Computed values

[r2SCAN+rVV10] β-tin selenide, (010) facet, Sn-terminated, with Se beneath: γ_surf = 0.26 J/m^2